Computed values

Zn at the Σ3 (112)[1-10] symmetric tilt grain boundary in fcc Cu, one solute atom per 0.63 nm² by r2SCAN meta-GGA (remark: not checked against measurements) => surface binding energy of the solute relative to a substitutional site in bulk Cu, negative for binding, at the most stable site on either fracture surface -0.30 eV